rhombohedral LaAlGa<sub>2</sub>O<sub>6</sub> (R3) | DFT (r2SCAN) | computed minimum direct band gap: 3.940 eV
tetragonal KLiZrN<sub>2</sub> (P-4m2) | DFT (r2SCAN) | computed minimum direct band gap: 2.820 eV
BeZn3O4 (I-42m) | TPSS | computed minimum direct band gap: 1.628 eV
orthorhombic Ba<sub>2</sub>ZrTiO<sub>6</sub> (Amm2), uniaxial strain ∥ [100]: +0.5% | DFT-PBE | computed minimum direct band gap: 3.110 eV